oxygen-vacancy–nitrogen complex near the interface of o-Hf0.5Zr0.5O2(100) grown on a-Al2O3, 0.7 Å from interface 1 on the amorphous Al2O3 side by HSE06 (remark: one site in one model; the defect moves or rebonds away from this site; includes a wider rearrangement of the stack; not checked against measurements) → binding energy (positive if bound) relative to a free N atom (charge +1 before and after) 3.98 eV